First-principles data

amorphous 1:3:6 indium-gallium-zinc oxide, 12 O atoms (those within 4 Å of the defect) at an O vacancy holding one H (charge +1; as H on metal; the missing O was bonded to 2 Ga and 2 Zn; nearest metals Zn at 1.8 Å, Ga at 1.9 Å, Ga at 2.4 Å, Zn at 2.4 Å and Ga at 3.5 Å) by r2SCAN meta-GGA (remark: not checked against measurements; a learned potential made the glass; without the cell's charged background, about 0.2 eV higher per unit of positive charge) → average initial-state O 1s core-level binding energy shift relative to the same atoms in the defect-free structure 0.07 eV
amorphous In-Ga-O with In:Ga = 1:2, 13 O atoms (those within 4 Å of the defect) at interstitial H (charge -1; as H on metal; nearest metals Ga at 1.6 Å, Ga at 1.8 Å, Ga at 2.9 Å, Ga at 3.1 Å and In at 3.2 Å) by r2SCAN meta-GGA (remark: not checked against measurements; a learned potential made the glass; usually not the lowest form at this charge; includes a lasting rearrangement of the glass; without the cell's charged background, about 0.2 eV higher per unit of positive charge) → average initial-state O 1s core-level binding energy shift relative to the same atoms in the defect-free structure -0.23 eV
amorphous Ga-Zn-O with Ga:Zn = 1:1, 17 O atoms (those within 4 Å of the defect) at an O vacancy with one H 4.0 Å away (charge -1; as H on metal; the missing O was bonded to 2 Ga and 2 Zn; the metals nearest to the vacant site are Ga at 1.3 Å, Zn at 1.8 Å, Zn at 2.1 Å, Zn at 3.2 Å and Zn at 3.4 Å) by r2SCAN meta-GGA (remark: not checked against measurements; a learned potential made the glass; metals trap two of the electrons; without the cell's charged background, about 0.2 eV higher per unit of positive charge) → average initial-state O 1s core-level binding energy shift relative to the same atoms in the defect-free structure -0.13 eV
HfO2/SiO2 on strained Si0.5Ge0.5(001) lattice-matched in plane to Si, model's 24 O atoms bonded to two Si in the amorphous SiO2 on the channel's upper face in a stack by PBEsol on HSE06 geometries (remark: atoms' shifts narrowly missed their lab check; one small model of the interface; the alloy is an ordered stand-in) → site-averaged O 1s core-level binding-energy shift (initial-state approximation, referenced to the mean inside the amorphous SiO2 layer on the upper face of the channel) 0.00 eV, lowest O 1s binding energy shift in the initial-state approximation with respect to the average line position within the amorphous SiO2 on top of the channel -0.24 eV, highest O 1s binding energy shift neglecting final-state effects, measured from the average line inside the amorphous SiO2 atop the channel 0.41 eV
amorphous 5:1:3 indium-gallium-zinc oxide, 11 O atoms (those within 4 Å of the defect) at interstitial H (charge -1; as H on metal; nearest metals In at 1.8 Å, In at 1.9 Å, Zn at 2.8 Å, Ga at 2.9 Å and Zn at 3.2 Å) by r2SCAN meta-GGA (remark: not checked against measurements; a learned potential made the glass; usually not the lowest form at this charge; without the cell's charged background, about 0.2 eV higher per unit of positive charge) → average initial-state O 1s core-level binding energy shift relative to the same atoms in the defect-free structure 0.05 eV
amorphous InGaZnO4, 12 O atoms (those within 4 Å of the defect) at an O vacancy (charge +2; the missing O was bonded to 1 In, 1 Ga and 2 Zn; nearest metals Zn at 2.2 Å, Zn at 2.4 Å, Ga at 2.5 Å, In at 2.6 Å and Ga at 3.5 Å) by r2SCAN meta-GGA (remark: not checked against measurements; a learned potential made the glass; without the cell's charged background, about 0.2 eV higher per unit of positive charge) → average initial-state O 1s core-level binding energy shift relative to the same atoms in the defect-free structure 0.18 eV
amorphous Ga2O3, 16 O atoms (those within 4 Å of the defect) at an O vacancy with one H 2.6 Å away (charge -1; as H on metal; the missing O was bonded to 4 Ga; the metals nearest to the vacant site are Ga at 1.5 Å, Ga at 1.8 Å, Ga at 2.3 Å, Ga at 2.3 Å and Ga at 3.3 Å) by r2SCAN meta-GGA (remark: not checked against measurements; a learned potential made the glass; metals trap two of the electrons; without the cell's charged background, about 0.2 eV higher per unit of positive charge) → average initial-state O 1s core-level binding energy shift relative to the same atoms in the defect-free structure -0.17 eV
amorphous In-Ga-Zn oxide (In:Ga:Zn = 3:2:1), 13 non-hydroxyl O atoms (those within 4 Å of the defect) at interstitial H (charge +1; as a hydroxyl; nearest metals Ga at 2.5 Å, In at 2.6 Å, In at 2.8 Å, In at 3.1 Å and In at 3.3 Å) by r2SCAN meta-GGA (remark: not checked against measurements; a learned potential made the glass; without the cell's charged background, about 0.2 eV higher per unit of positive charge) → average initial-state O 1s core-level binding energy shift relative to the same atoms in the defect-free structure 0.14 eV
amorphous In-Ga oxide (In:Ga = 2:1), 12 non-hydroxyl O atoms (those within 4 Å of the defect) at interstitial H (charge -1; as a hydroxyl; nearest metals Ga at 2.6 Å, In at 2.7 Å, In at 2.7 Å, In at 2.8 Å and Ga at 3.0 Å) by r2SCAN meta-GGA (remark: not checked against measurements; a learned potential made the glass; it may ionize in a larger cell; metals trap two of the electrons, and in HSE06 such forms are almost never as stable as charge +1; without the cell's charged background, about 0.2 eV higher per unit of positive charge) → average initial-state O 1s core-level binding energy shift relative to the same atoms in the defect-free structure 0.03 eV
amorphous 1:2:1 indium-gallium-zinc oxide, 11 O atoms (those within 4 Å of the defect) at interstitial H (charge -1; as H on metal; nearest metals Ga at 1.6 Å, In at 2.1 Å, Zn at 2.9 Å, Zn at 3.4 Å and Zn at 3.4 Å) by r2SCAN meta-GGA (remark: not checked against measurements; a learned potential made the glass; usually not the lowest form at this charge; includes a lasting rearrangement of the glass; without the cell's charged background, about 0.2 eV higher per unit of positive charge) → average initial-state O 1s core-level binding energy shift relative to the same atoms in the defect-free structure -0.10 eV
amorphous Ga-Zn-O with Ga:Zn = 5:1, 18 O atoms (those within 4 Å of the defect) at an O vacancy holding two H (charge 0; as two H on metals; the missing O was bonded to 3 Ga; nearest metals Ga at 1.7 Å, Ga at 1.9 Å, Ga at 2.0 Å, Ga at 3.2 Å and Zn at 3.2 Å) by r2SCAN meta-GGA (remark: not checked against measurements; a learned potential made the glass; includes a lasting rearrangement of the glass) → average initial-state O 1s core-level binding energy shift relative to the same atoms in the defect-free structure 0.00 eV
amorphous In-Ga-Zn oxide (In:Ga:Zn = 1:4:1), 14 O atoms (those within 4 Å of the defect) at an O vacancy holding one H (charge +1; as H on metal; the missing O was bonded to 2 Ga and 1 Zn; nearest metals Ga at 1.9 Å, Ga at 1.9 Å, Zn at 2.3 Å, Zn at 3.6 Å and Zn at 3.7 Å) by r2SCAN meta-GGA (remark: not checked against measurements; a learned potential made the glass; without the cell's charged background, about 0.2 eV higher per unit of positive charge) → average initial-state O 1s core-level binding energy shift relative to the same atoms in the defect-free structure 0.15 eV
amorphous Ga-Zn oxide (Ga:Zn = 1:5), 12 O atoms (those within 4 Å of the defect) at an O vacancy holding one H (charge -1; as H on metal; the missing O was bonded to 4 Zn; nearest metals Zn at 1.9 Å, Zn at 2.0 Å, Zn at 2.1 Å, Zn at 2.2 Å and Zn at 3.4 Å) by r2SCAN meta-GGA (remark: not checked against measurements; a learned potential made the glass; it may ionize in a larger cell; metals trap two of the electrons, and in HSE06 such forms are almost never as stable as charge +1; without the cell's charged background, about 0.2 eV higher per unit of positive charge) → average initial-state O 1s core-level binding energy shift relative to the same atoms in the defect-free structure -0.11 eV
amorphous In-Ga-O with In:Ga = 1:5, 18 O atoms (those within 4 Å of the defect) at an O vacancy with one H 3.0 Å away (charge -1; as H on metal; the missing O was bonded to 3 Ga; the metals nearest to the vacant site are Ga at 1.4 Å, Ga at 1.7 Å, Ga at 2.2 Å, Ga at 3.5 Å and Ga at 3.5 Å) by r2SCAN meta-GGA (remark: not checked against measurements; a learned potential made the glass; metals trap two of the electrons, and in HSE06 such forms are almost never as stable as charge +1; includes a lasting rearrangement of the glass; without the cell's charged background, about 0.2 eV higher per unit of positive charge) → average initial-state O 1s core-level binding energy shift relative to the same atoms in the defect-free structure 0.06 eV
amorphous Ga-Zn oxide (Ga:Zn = 2:1), 12 O atoms (those within 4 Å of the defect) at an O vacancy (charge 0; the missing O was bonded to 2 Ga and 1 Zn; nearest metals Ga at 1.5 Å, Ga at 1.5 Å, Zn at 2.3 Å, Ga at 2.9 Å and Ga at 3.3 Å) by r2SCAN meta-GGA (remark: not checked against measurements; a learned potential made the glass) → average initial-state O 1s core-level binding energy shift relative to the same atoms in the defect-free structure 0.02 eV
amorphous 2:3:1 indium-gallium-zinc oxide, 12 O atoms (those within 4 Å of the defect) at an O vacancy (charge 0; the missing O was bonded to 2 Ga and 1 Zn; nearest metals Ga at 1.5 Å, Zn at 1.8 Å, In at 2.5 Å, Ga at 3.0 Å and Zn at 3.2 Å) by r2SCAN meta-GGA (remark: not checked against measurements; a learned potential made the glass) → average initial-state O 1s core-level binding energy shift relative to the same atoms in the defect-free structure -0.12 eV
amorphous In-Zn-O with In:Zn = 1:1, 12 non-hydroxyl O atoms (those within 4 Å of the defect) at interstitial H (charge +1; as a hydroxyl; nearest metals Zn at 2.5 Å, Zn at 2.5 Å, In at 2.7 Å, In at 3.0 Å and In at 3.0 Å) by r2SCAN meta-GGA (remark: not checked against measurements; a learned potential made the glass; without the cell's charged background, about 0.2 eV higher per unit of positive charge) → average initial-state O 1s core-level binding energy shift relative to the same atoms in the defect-free structure 0.04 eV
amorphous 2:2:1 indium-gallium-zinc oxide, 11 non-hydroxyl O atoms (those within 4 Å of the defect) at interstitial H (charge -1; as a hydroxyl; nearest metals In at 2.6 Å, Ga at 2.7 Å, In at 2.8 Å, Ga at 2.8 Å and In at 2.8 Å) by r2SCAN meta-GGA (remark: not checked against measurements; a learned potential made the glass; metals trap two of the electrons, and in HSE06 such forms are almost never as stable as charge +1; includes a lasting rearrangement of the glass; without the cell's charged background, about 0.2 eV higher per unit of positive charge) → average initial-state O 1s core-level binding energy shift relative to the same atoms in the defect-free structure -0.10 eV
amorphous Ga-Zn-O with Ga:Zn = 1:2, 12 O atoms (those within 4 Å of the defect) at an O vacancy (charge +2; the missing O was bonded to 4 Zn; nearest metals Zn at 2.4 Å, Zn at 2.5 Å, Zn at 2.7 Å, Zn at 2.8 Å and Zn at 3.2 Å) by r2SCAN meta-GGA (remark: not checked against measurements; a learned potential made the glass; without the cell's charged background, about 0.2 eV higher per unit of positive charge) → average initial-state O 1s core-level binding energy shift relative to the same atoms in the defect-free structure 0.13 eV
amorphous 2:1:1 indium-gallium-zinc oxide, 11 O atoms (those within 4 Å of the defect) at an O vacancy (charge +2; the missing O was bonded to 2 Ga and 1 Zn; nearest metals Ga at 1.8 Å, Zn at 1.9 Å, Ga at 2.7 Å, Ga at 2.7 Å and Ga at 3.4 Å) by r2SCAN meta-GGA (remark: not checked against measurements; a learned potential made the glass; without the cell's charged background, about 0.2 eV higher per unit of positive charge) → average initial-state O 1s core-level binding energy shift relative to the same atoms in the defect-free structure 0.12 eV
amorphous In2O3, 12 O atoms (those within 4 Å of the defect) at an O vacancy (charge 0; the missing O was bonded to 4 In; nearest metals In at 2.0 Å, In at 2.1 Å, In at 2.3 Å, In at 2.8 Å and In at 3.4 Å) by r2SCAN meta-GGA (remark: not checked against measurements; a learned potential made the glass; the structure isn't a minimum in HSE06; it may ionize in a larger cell) → average initial-state O 1s core-level binding energy shift relative to the same atoms in the defect-free structure 0.20 eV
amorphous 2:1:3 indium-gallium-zinc oxide, 12 non-hydroxyl O atoms (those within 4 Å of the defect) at interstitial H (charge +1; as a hydroxyl; nearest metals Zn at 2.4 Å, In at 2.5 Å, Zn at 2.7 Å, In at 2.7 Å and Ga at 3.0 Å) by r2SCAN meta-GGA (remark: not checked against measurements; a learned potential made the glass; includes a lasting rearrangement of the glass; without the cell's charged background, about 0.2 eV higher per unit of positive charge) → average initial-state O 1s core-level binding energy shift relative to the same atoms in the defect-free structure 0.12 eV
amorphous Al2O3 on amorphous InGaZn4O7, model's 5 O atoms bonded to three Al and one Zn in the amorphous Al2O3 in a stack by PBEsol on HSE06 geometries (remark: atoms' shifts narrowly missed their lab check; one small model of the interface) → ⟨ΔEB⟩ of O 1s (initial state, zero at the mean line inside the amorphous Al2O3) 0.26 eV, min ΔEB(O 1s, initial state) relative to the amorphous Al2O3 interior mean -0.05 eV, highest O 1s core-level BE shift excluding final-state effects, referenced to the mean line inside the amorphous Al2O3 0.55 eV
amorphous In-Zn-O with In:Zn = 1:2, 12 O atoms (those within 4 Å of the defect) at an O vacancy (charge 0; the missing O was bonded to 1 In and 3 Zn; nearest metals Zn at 1.5 Å, Zn at 1.7 Å, Zn at 1.8 Å, In at 2.8 Å and In at 2.9 Å) by r2SCAN meta-GGA (remark: not checked against measurements; a learned potential made the glass) → average initial-state O 1s core-level binding energy shift relative to the same atoms in the defect-free structure -0.01 eV
amorphous 5:1:6 indium-gallium-zinc oxide, 15 O atoms (those within 4 Å of the defect) at an O vacancy with one H 2.0 Å away (charge -1; as H on metal; the missing O was bonded to 1 In, 1 Ga and 1 Zn; the metals nearest to the vacant site are Zn at 1.6 Å, Ga at 1.7 Å, In at 2.3 Å, Zn at 3.4 Å and In at 3.4 Å) by r2SCAN meta-GGA (remark: not checked against measurements; a learned potential made the glass; it may ionize in a larger cell; metals trap two of the electrons, and in HSE06 such forms are almost never as stable as charge +1; without the cell's charged background, about 0.2 eV higher per unit of positive charge) → average initial-state O 1s core-level binding energy shift relative to the same atoms in the defect-free structure -0.18 eV
amorphous 3:1:1 indium-gallium-zinc oxide, 11 O atoms (those within 4 Å of the defect) at interstitial H (charge -1; as H on metal; nearest metals Zn at 1.6 Å, In at 2.3 Å, In at 2.6 Å, Zn at 3.7 Å and Ga at 3.7 Å) by r2SCAN meta-GGA (remark: not checked against measurements; a learned potential made the glass; usually not the lowest form at this charge; includes a lasting rearrangement of the glass; without the cell's charged background, about 0.2 eV higher per unit of positive charge) → average initial-state O 1s core-level binding energy shift relative to the same atoms in the defect-free structure -0.13 eV
amorphous In-Zn-O with In:Zn = 5:1, 12 O atoms (those within 4 Å of the defect) at an O vacancy holding one H (charge +1; as H on metal; the missing O was bonded to 3 In; nearest metals In at 2.1 Å, In at 2.3 Å, In at 2.4 Å, Zn at 3.1 Å and In at 3.8 Å) by r2SCAN meta-GGA (remark: not checked against measurements; a learned potential made the glass; without the cell's charged background, about 0.2 eV higher per unit of positive charge) → average initial-state O 1s core-level binding energy shift relative to the same atoms in the defect-free structure 0.15 eV
amorphous 2:1:2 indium-gallium-zinc oxide, 15 O atoms (those within 4 Å of the defect) at an O vacancy holding one H (charge +1; as H on metal; the missing O was bonded to 1 Ga and 3 Zn; nearest metals Zn at 2.0 Å, Zn at 2.2 Å, Ga at 2.3 Å, Zn at 2.7 Å and Zn at 3.3 Å) by r2SCAN meta-GGA (remark: not checked against measurements; a learned potential made the glass; without the cell's charged background, about 0.2 eV higher per unit of positive charge) → average initial-state O 1s core-level binding energy shift relative to the same atoms in the defect-free structure 0.16 eV
amorphous 1:1:2 indium-gallium-zinc oxide, 12 O atoms (those within 4 Å of the defect) at an O vacancy (charge +2; the missing O was bonded to 4 In; nearest metals In at 2.3 Å, In at 2.4 Å, In at 2.4 Å, Zn at 2.8 Å and In at 3.3 Å) by r2SCAN meta-GGA (remark: not checked against measurements; a learned potential made the glass; includes a lasting rearrangement of the glass; without the cell's charged background, about 0.2 eV higher per unit of positive charge) → average initial-state O 1s core-level binding energy shift relative to the same atoms in the defect-free structure 0.09 eV
amorphous In-Zn oxide (In:Zn = 2:1), 12 O atoms (those within 4 Å of the defect) at an O vacancy holding one H (charge -1; as H on metal; the missing O was bonded to 3 In; nearest metals In at 1.8 Å, In at 2.0 Å, In at 3.0 Å, In at 3.5 Å and Zn at 3.5 Å) by r2SCAN meta-GGA (remark: not checked against measurements; a learned potential made the glass; it may ionize in a larger cell; metals trap two of the electrons, and in HSE06 such forms are almost never as stable as charge +1; includes a lasting rearrangement of the glass; without the cell's charged background, about 0.2 eV higher per unit of positive charge) → average initial-state O 1s core-level binding energy shift relative to the same atoms in the defect-free structure -0.22 eV